Simulation summary

## palladium impurity at the asymmetric Σ9 CSL boundary on (111)/(-1-15), tilted about [1-10], in fcc Cu, 1 solute atom per 1.00 nm²
DFT-r2SCAN results
remark: only its sign was checked against measurements
effect of solute on work of separation, per solute atom, Rice-Wang (positive = cohesion-enhancing, negative = embrittling), without solute rearrangement to other surface sites: 0.06 eV
solute-induced change in work of separation, without solute migration to a more stable surface site: 0.01 J m⁻²